First-principles data

Within GGA-PBE, CoVTe4 (space group Cmmm) (remark: doubtful: it includes the strain energy of another functional's geometry) is found to have a ΔEf of -0.04 eV per atom.

Within PET-OMat-S (machine-learned potential), LaPdCu4 (space group R3m) is found to have a ΔEf of -0.28 eV per atom.

SiSb2 (space group Pa-3) was studied in LDA, where its ΔEf equals 0.19 eV per atom.

GeSi7C8 (space group Pm) was studied in r²SCAN, where its ΔEf equals -0.27 eV per atom.

Within RPBE, CoPtCu2 (space group P4mm) (remark: doubtful: it includes the strain energy of another functional's geometry) is found to have a ΔEf of 0.04 eV per atom.

Within MACE-MPA-0 (machine-learned potential), Mg2NbO4 (space group Imma) is found to have a ΔEf of -2.71 eV per atom.

Cu2InAlO4 (space group C2/m) was studied in GGA-PBE, where its ΔEf equals -1.55 eV per atom.

Within rSCAN, In2GaAlAs4 (space group R3m) (remark: doubtful: it includes the strain energy of another functional's geometry) is found to have a ΔEf of -0.43 eV per atom.